Computed values

* rock-salt gallium monoarsenide in Fm-3m: SCAN+rVV10 calculated energy band gap 0.00 eV; vs expt.: GaAs (F-43m): band gap = 1.43 eV (bulk)
* orthorhombic WRh3(001) surface in Pmmn, 4.7 Å film: r2SCAN+D3(BJ)+SOC (remark: doubtful: it includes the strain energy of another functional's geometry) γ_surf 3.02 J m⁻²